Task: estimate the r2SCAN result for CsU₂Se₆ [Immm, orthorhombic] (remark: the magnetic order is undecided).
Answer: largest atomic magnetic moment 2.02 μ_B, volume magnetization μ_0M 0.18 T, Fermi-level spin polarization magnitude 35 % and lowest energy among non-FM spin configurations, referenced to FM 0.0 meV per magnetic atom

Q: What does r2SCAN give for La₃Mn₄O₁₂ [I4/mmm, tetragonal]?
A: The largest atomic magnetic moment is 2.64 μ_B, the volume magnetization μ_0M is 0.00 T, the Fermi-level spin polarization magnitude is 0.0 % and the lowest energy among non-FM spin configurations, referenced to FM is -13 meV per magnetic atom.

Task: estimate the HSE06 result for KAlO₂ [I4̄2d, tetragonal].
Answer: computed E_gap 5.81 eV

Q: What does r2SCAN give for HSF [P2₁, monoclinic]?
A: The cell volume per atom is 12.7 A^3/atom.